Simulation summary

gaseous NbCl4(OSiMe3)⁺ (doublet, cation of: tetrachloro(trimethylsiloxo)niobium) was studied in ωB97X-D3(BJ), where its maximum bond angle θ(Cl-Nb-O) equals 106 deg.